Simulation summary

Crystal	Symmetry	System	Theory	Result	observed
IGZO	R3m	+2% biaxial strain in the (0001) plane	PBEsol	calculated bandgap 1.13 eV	unstrained InGaZnO4 (R-3m): band gap = 3.5 eV (single crystal)
Sc3Rh2Zn	P4/mmm	-	PBEsol+DMFT	maximum long-time d-shell magnetic moment in the paramagnetic phase 0.018 μ_B; max. d-shell μ_inst 1.185 μ_B; quasiparticle mass renormalisation 1.030	-
ScIrCoGa	F-43m	-	BEEF-vdW	DOS near EF (about ±0.2 eV) 0.319 states/eV per atom; mean Fermi velocity ⟨vF⟩ 2.974 10⁵ m/s; arithmetic mean of the Voigt and Reuss shear moduli 78.40 GPa; Young's modulus E in the Hill approximation 203.0 GPa; elastic stiffness c11 247.7 GPa; elastic stiffness c12 123.6 GPa	-
Cu2ZnGeS3Te	Cm	-	N12	lowest optical-branch frequency at the BZ center (negative for an imaginary mode) 72.69 cm⁻¹	-